First-principles data

r2SCAN+D3(BJ) predicts that Cl substituting for Se (site 2 of 2) in SeS (P212121) (1 in 16) has a substitution energy of 0.30 eV.

HSE06 gives a neutral Cu_Mg center in cubic MgLaCuZn (No. 216) (32-atom cell) a density of states within about 0.4 eV of the Fermi level of 0.466 states/eV per atom.